Formula & Symmetry & Method & Remark & Mixing enthalpy with respect to R-3c Fe2O3 and R-3c Ga2O3 [meV per atom] \\
\hline
Ga3FeO6 & R3 & PBE & doubtful: it includes the strain energy of another functional's geometry & -3.731 \\